| formula | symmetry | system | method | energy relative to the unstrained cell [meV/atom] | mean in-plane stress, positive in tension [GPa] |
|---|---|---|---|---|---|
| In2Al3P5 | R3m | ε_biax = +2% in the (0001) plane, all other strains zero | GFN1-xTB (tight binding) | 8.762 | 2.888 |